Compound, Space group, Theory, Minimum optical phonon frequency ω_min at the Γ point (imaginary modes negative) [cm-1]
Y2Sc3N5, #12, r2SCAN, 131.4